the reaction Mo(PhEt)* → Mo(cyclo[C(CHCH3)CHCHCHCHCH])* + H* on Mo(111), PhEt: ethylbenzene; harmonic transition-state theory on rev-vdW-DF2 (remark: this method missed its lab check on barriers); log10 of the forward rate constant in s⁻¹ at 200 °C 9.0; log10 of the forward rate constant in s⁻¹ at 300 °C 9.5; log10 of the forward rate constant in s⁻¹ at 400 °C 9.9; log10 kb (s⁻¹ per site, unit coverages) at 300 °C 6.7